Computed values

Calculations on S at the Σ11 (113)[1-10] symmetric tilt grain boundary in bcc Mo (one solute atom per 0.99 nm²) with r2SCAN (remark: only its sign was checked against measurements) yield a Rice-Wang change in the work of separation per solute atom (negative if embrittling) (solute left where the cleavage finds it) of -1.75 eV and a change in the work of separation per area (solute left where the cleavage finds it) of -0.28 J/m².
Calculations on Mg at the [1-100](11-21) STGB in hcp Ru (tilt axis [1-100], boundary plane (11-21)) (one solute atom per 0.84 nm²) with r2SCAN (remark: only its sign was checked against measurements; the host has moments that may be an artifact) yield a Rice-Wang change in the work of separation per solute atom (negative if embrittling) (solute at its most stable site on either fracture surface) of -1.70 eV and a change in the work of separation per area (solute at its most stable site on either fracture surface) of -0.33 J/m².